MN15 predicts that SnZn2GeP4 [I-4] (under +1.2% shear between [100] and [001]) has a theoretical minimum direct band gap of 3.172 eV.

PBE0 predicts that ordered SnS1.5Se0.5 [P-1] (-0.8% equibiaxial strain in (100)) has a theoretical minimum direct band gap of 2.349 eV.